Compound	Space group	Case	Method	Result
CuAl2-type Ta2Ni	I4/mcm	+2% biaxial strain in the (100) plane	PBEsol	lowest optical phonon at the zone centre (negative if imaginary) 79.61 cm⁻¹
Mg₄Pt₃AuSb₄	P4̄3m	-	PET-OMAD-S (machine-learned potential)	bulk modulus 89 GPa